An arsenic dopant on a gallium site (As_Ga) in wurtzite GaN (space group P63mc) (net spin moment: 1 μB for charge +1, 0 μB for charge 0) was studied in HISS (remark: one charge is never the lowest (negative U); such barriers missed their lab check, and real ones can be far lower), where its Marcus barrier for electron capture in charge state +1 equals 0.00 eV and its Marcus-theory energy barrier to hole capture, initial charge 0 equals 0.44 eV.
A defect pair of the lithium interstitial and a single vacancy (Li_i–V_Si) in diamond cubic Si (net spin moment: 2 μB for charge +1, 3 μB for charge 0) was studied in r2SCAN meta-GGA (remark: the spin is unsure; from an extrapolated curve; such barriers missed their lab check, and real ones can be far lower), where its Marcus-theory energy barrier to hole capture, initial charge 0 equals 0.03 eV.
A defect pair of a carbon monovacancy and an arsenic dopant on a silicon site (V_C–As_Si) in 4H-CSi (at h-C and h-Si lattice sites, total magnetization 0 μB for q = +1 and 1 μB for q = 0) was studied in HSE06 hybrid DFT (remark: the carrier changes its orbital on the way; such barriers missed their lab check, and real ones can be far lower), where its Marcus barrier for electron capture in charge state +1 equals 0.13 eV and its Marcus-theory energy barrier to hole capture, initial charge 0 equals 0.96 eV.
A vanadium dopant on a hafnium site in m-HfO2 (net spin moment: 0 μB for charge +1, 1 μB for charge 0) was studied in HSE06 hybrid DFT (remark: such barriers missed their lab check, and real ones can be far lower), where its Marcus barrier for electron capture in charge state +1 equals 2.07 eV.
Within r2SCAN meta-GGA, an yttrium dopant on a silicon site (Y_Si) in β-N4Si3 (space group P63/m) (net spin moment: 2 μB for charge +1, 1 μB for charge 0) (remark: it has rearranged away from the named sites; one charge would lose its carrier to a band; from an extrapolated curve; such barriers missed their lab check, and real ones can be far lower) is found to have a Marcus-theory energy barrier to hole capture, initial charge 0 of 0.21 eV.